{"formula": "RuMgLaSrO6(11-3) slab", "sg": "Pc", "xc": "r2SCAN", "surface energy [J/m2]": 1.42}
{"formula": "HfAgRbTe3", "sg": "P21/m", "xc": "r2SCAN+rVV10", "lattice thermal conductivity along a at 300 K by the Boltzmann equation in r2SCAN [W/(m K)]": 0.60, "lattice thermal conductivity along b at 300 K by the Boltzmann equation in r2SCAN [W/(m K)]": 1.64, "lattice thermal conductivity along c at 300 K by the Boltzmann equation in r2SCAN [W/(m K)]": 0.75, "free path beyond which half of the heat is carried at 300 K by the Boltzmann equation in r2SCAN [nm]": 23.1, "mean lattice thermal conductivity with one isotope of each element at 300 K by the Boltzmann equation in r2SCAN [W/(m K)]": 1.07, "share of the heat-carrying phonons' scattering that is by four-phonon collisions at 300 K by the Boltzmann equation in r2SCAN [%]": 9.0}
{"formula": "Li8GeO6", "sg": "P63cm", "case": "wavelength: 193, thickness: 2000, diameter: 50, bias: 3, gap: HSE06, bands: semilocal, shift: 0.75", "xc": "a photodiode's simulation (drift-diffusion from r2SCAN and HSE06, with an input set by hand)", "remark": "with an input set by hand", "photodiode bandwidth [GHz]": 2.90, "quantum efficiency at 193 nm [%]": 97, "bandwidth-efficiency product [GHz]": 2.80, "saturation current density [A/cm²]": 183.0}
{"formula": "TaGeSi", "sg": "P3212", "xc": "phonons alone in r2SCAN, at 300 K", "mean free path of electrons at 300 K in r2SCAN [nm]": 5.3}
{"formula": "SnSe3", "sg": "P21/m", "xc": "optB86b-vdW", "volume [Å³/atom]": 27.5}
{"formula": "CuCoS4", "sg": "P21/c", "case": "(100) surface", "xc": "r2SCAN", "surface energy [J/m2]": 0.33}
{"formula": "GeTeS", "sg": "P21/c", "case": "temperature: 300", "xc": "HSE06+D3", "lattice thermal conductivity along c at 300 K by the Boltzmann equation in HSE06 [W/(m K)]": 1.86}
{"formula": "kesterite ZnAg2GeS4", "sg": "I-4", "xc": "r2SCAN", "share of the positive part of the expansion at 300 K that modes with a negative Grüneisen parameter cancel, by r2SCAN [%]": 19}
{"formula": "Ag2BeSiTe4", "sg": "I-4", "xc": "an optimally tuned hybrid with spin-orbit coupling", "calculated band gap [eV]": 1.81}
{"formula": "Pd3Rh2", "sg": "R-3m", "xc": "r2SCAN", "volume [Å³/atom]": 14.4}
{"formula": "Mn11Pd21", "sg": "P4/mmm", "xc": "r2SCAN", "net moment [μB/atom]": 0.66}
{"formula": "AuPd3Mg2", "sg": "P4/mmm", "xc": "r2SCAN", "energy of formation [eV/atom]": -0.55}
{"formula": "Ba3Ge2B6O16", "sg": "P-1", "xc": "BSE on r2SCAN", "linear dichroism of the O K edge [Mb]": 4.58, "depth of the O K edge's first peak under the conduction band by the Bethe-Salpeter equation [eV]": 2.6}
{"formula": "ZrBaN2(001) slab", "sg": "P4/nmm", "xc": "r2SCAN+rVV10", "surface energy [J/m2]": 0.75}
{"formula": "BiLa3S6", "sg": "R-3", "xc": "perturbation theory (r2SCAN)", "electronic permittivity, as AMSET was given it": 6.2}
{"formula": "LiNbO3-type ZnTiO3", "sg": "R3c", "xc": "vdW-DF3-opt2", "energy of formation [eV/atom]": -2.56, "lab value": "ZnTiO3 (R-3): formation enthalpy = -309.1 kcal/mol (298 K)"}
{"formula": "double perovskite MoMnBa2O6", "xc": "r2SCAN", "shear modulus [GPa]": 67, "Young's modulus [GPa]": 173}
{"formula": "Ta2O3(TeO3)2", "sg": "P21/c", "xc": "the Bethe-Salpeter equation (on r2SCAN's bands, from G0W0's gap)", "calculated photon energy of the first bright exciton (counted from G0W0's gap) [eV]": 4.63}
{"formula": "PtZrLa", "sg": "P4/nmm", "xc": "G0W0 from r2SCAN", "lifetime of electrons at 2 eV by G0W0 [fs]": 8.6, "inelastic mean free path of electrons at 2 eV by G0W0 [nm]": 0.9, "inelastic mean free path of electrons at 5 eV by G0W0 [nm]": 0.2, "lifetime of holes at 2 eV by G0W0 [fs]": 2.4, "inelastic mean free path of holes at 2 eV by G0W0 [nm]": 0.75}
{"formula": "ErRhIn", "sg": "P-62m", "xc": "r2SCAN", "energy of formation [eV/atom]": -0.86}
{"formula": "AlCa3Sb3", "sg": "Pnma", "xc": "r2SCAN", "volume [Å³/atom]": 29.7}
{"formula": "Cu7Ge3", "sg": "C2/m", "xc": "r2SCAN", "bulk modulus [GPa]": 133}
{"formula": "HgInAsSe", "sg": "R3m", "case": "temperature: 300, grain: 20, mass of: Hg, mass: 112.4", "xc": "Boltzmann equation in r2SCAN+rVV10, with Hg's mass set to 112.4", "mean width of the phonons, as a share of their frequency, at 300 K by the Boltzmann equation in r2SCAN, with one element's mass changed [%]": 5.70, "share of the lattice thermal conductivity that is tunnelling between modes at 300 K by the Boltzmann equation in r2SCAN, with one element's mass changed [%]": 4.87, "share of the heat-carrying phonons' scattering that is by four-phonon collisions at 300 K by the Boltzmann equation in r2SCAN, with one element's mass changed [%]": 42.5, "free path beyond which half of the heat is carried at 300 K by the Boltzmann equation in r2SCAN, with one element's mass changed [nm]": 12.9}
{"formula": "Sn3SrS4", "sg": "R3m", "xc": "r2SCAN", "bulk modulus [GPa]": 24}